First-principles data

Task: estimate the GGA-PBEsol result for NaAgH2O2 [Pma2] ((010) in-plane biaxial strain of +1.2%).
Answer: mean atomic volume 10.3 Å³/atom